amorphous In-Ga mixed oxide with a molar In-to-Ga ratio of 1:1, In atom (bonded to 5 O; 3.63 Å from the defect) at an O vacancy (charge 0; the missing O was bonded to 3 In and 1 Ga; nearest metals In at 1.7 Å, Ga at 1.8 Å, In at 2.2 Å, In at 2.6 Å and Ga at 3.0 Å) by r2SCAN (remark: not checked against measurements; a learned potential made the glass; with the core hole its sign may differ) -> initial-state ΔBE(In 1s) vs. the In mean in the defect-free film 0.07 eV, initial-state In 1s core-level binding energy shift relative to the same atom in the defect-free structure 0.09 eV
amorphous In-Zn mixed oxide with a molar In-to-Zn ratio of 1:1, In atom (with a share of the trapped electrons; neighbours O at 2.19, 2.23, 2.25, 2.36 and 2.62 Å; nearest metal Zn at 2.95 Å; 1.92 Å from the defect) at an O vacancy (charge 0; the missing O was bonded to 1 In and 3 Zn; nearest metals In at 1.9 Å, Zn at 2.0 Å, Zn at 2.3 Å, Zn at 2.4 Å and In at 2.9 Å) by r2SCAN (remark: not checked against measurements; a learned potential made the glass; it may ionize in a larger cell; with the core hole its sign may differ) -> initial-state ΔBE(In 1s) vs. the In mean in the defect-free film 0.28 eV, initial-state In 1s core-level binding energy shift relative to the same atom in the defect-free structure 0.19 eV
amorphous In-Ga mixed oxide with a molar In-to-Ga ratio of 1:2, In atom (bonded to 5 O and 1 H; to 6 O without the defect; 2.10 Å from the defect) at an O vacancy holding one H (charge +1; as H on metal; the missing O was bonded to 2 In and 1 Ga; nearest metals Ga at 1.7 Å, In at 2.1 Å, In at 2.3 Å, Ga at 3.4 Å and Ga at 3.5 Å) by r2SCAN (remark: not checked against measurements; a learned potential made the glass; without the cell's charged background, about 0.2 eV higher per unit of positive charge; with the core hole its sign may differ) -> initial-state ΔBE(In 1s) vs. the In mean in the defect-free film 0.76 eV, initial-state In 1s core-level binding energy shift relative to the same atom in the defect-free structure 0.79 eV
amorphous phase of In-Ga-Zn-O with 2:3:1 cation stoichiometry, In atom (bonded to 6 O; 3.80 Å from the defect) at an O vacancy holding one H (charge -1; as H on metal; the missing O was bonded to 1 In and 2 Ga; nearest metals In at 1.8 Å, Ga at 1.8 Å, Ga at 2.4 Å, Zn at 2.8 Å and In at 2.9 Å) by r2SCAN (remark: not checked against measurements; a learned potential made the glass; metals trap two of the electrons, and in HSE06 such forms are almost never as stable as charge +1; without the cell's charged background, about 0.2 eV higher per unit of positive charge; with the core hole its sign may differ) -> initial-state ΔBE(In 1s) vs. the In mean in the defect-free film -0.41 eV, initial-state In 1s core-level binding energy shift relative to the same atom in the defect-free structure -0.17 eV
amorphous In-Ga mixed oxide with a molar In-to-Ga ratio of 2:1, In atom (bonded to 6 O; 3.02 Å from the defect) at an O vacancy (charge +2; the missing O was bonded to 2 In and 1 Ga; nearest metals Ga at 2.0 Å, In at 2.2 Å, In at 2.6 Å, In at 3.0 Å and Ga at 3.4 Å) by r2SCAN (remark: not checked against measurements; a learned potential made the glass; without the cell's charged background, about 0.2 eV higher per unit of positive charge; with the core hole its sign may differ) -> initial-state ΔBE(In 1s) vs. the In mean in the defect-free film 0.15 eV, initial-state In 1s core-level binding energy shift relative to the same atom in the defect-free structure -0.29 eV
amorphous phase of In-Ga-Zn-O with 3:1:1 cation stoichiometry, In atom (with a share of the trapped electrons; neighbours O at 2.12, 2.19, 2.21, 2.27 and 2.34 Å; nearest metal In at 2.93 Å; 2.08 Å from the defect) at an O vacancy (charge 0; the missing O was bonded to 3 In and 1 Zn; nearest metals In at 2.0 Å, In at 2.1 Å, Zn at 2.5 Å, In at 2.7 Å and Zn at 2.9 Å) by r2SCAN (remark: not checked against measurements; a learned potential made the glass; it may ionize in a larger cell; with the core hole its sign may differ) -> initial-state ΔBE(In 1s) vs. the In mean in the defect-free film 0.23 eV, initial-state In 1s core-level binding energy shift relative to the same atom in the defect-free structure 0.18 eV
amorphous phase of In-Ga-Zn-O with 3:2:1 cation stoichiometry, In atom (neighbours O at 2.07, 2.12, 2.23, 2.39 and 2.39 Å; H at 1.77 Å; nearest metal In at 3.12 Å; 1.77 Å from the defect) at an O vacancy holding two H (charge 0; as two H on metals; the missing O was bonded to 3 In and 1 Ga; nearest metals In at 2.1 Å, Ga at 2.2 Å, In at 2.4 Å, In at 2.4 Å and Ga at 3.7 Å) by r2SCAN (remark: not checked against measurements; a learned potential made the glass; with the core hole its sign may differ) -> initial-state ΔBE(In 1s) vs. the In mean in the defect-free film -0.03 eV, initial-state In 1s core-level binding energy shift relative to the same atom in the defect-free structure 0.02 eV
amorphous phase of In-Ga-Zn-O with 10:1:1 cation stoichiometry, In atom (bonded to 6 O; 3.69 Å from the defect) at an O vacancy with one H 3.1 Å away (charge -1; as H on metal; the missing O was bonded to 4 In; the metals nearest to the vacant site are In at 1.7 Å, In at 1.9 Å, In at 2.2 Å, In at 3.1 Å and In at 3.7 Å) by r2SCAN (remark: not checked against measurements; a learned potential made the glass; it may ionize in a larger cell; metals trap two of the electrons, and in HSE06 such forms are almost never as stable as charge +1; without the cell's charged background, about 0.2 eV higher per unit of positive charge; with the core hole its sign may differ) -> initial-state ΔBE(In 1s) vs. the In mean in the defect-free film 0.21 eV, initial-state In 1s core-level binding energy shift relative to the same atom in the defect-free structure 0.03 eV